Computed values

Compound, Case, Functional, Remark, Gibbs free energy barrier at 25 °C (largest rise from the reactants or any preceding minimum) [kJ/mol], log10 of the pseudo-first-order Eyring rate constant per bond in s⁻¹ at 25 °C and 1 mol/L preassociated etchant
the aqueous cleavage of the Si-Sb bond of SiH2(OH)-SbH2 (a cluster model of antimony-doped silicon) by HF with H3O⁺, "3 further explicit waters, etchant at 1 mol/L, its parts already together, associative path", LC-ωPBE-D3(BJ)/SMD//B3LYP-D4, this method missed its lab check, 85.6, -2.2